Computed values

optB88-vdW//rev-vdW-DF2 predicts that the reaction HCOOH* + Cl* → HCOO* + HCl* on Mo(110) (remark: not checked against measurements) has a reaction energy (each species adsorbed separately) of 1.35 eV.
rev-vdW-DF2 gives splitting of SiF2(CH3)2* into co-products SiF2CH3* and CH3* on the (0001) face of ruthenium (remark: not checked against measurements) a reaction energy (each species adsorbed separately) of -0.82 eV.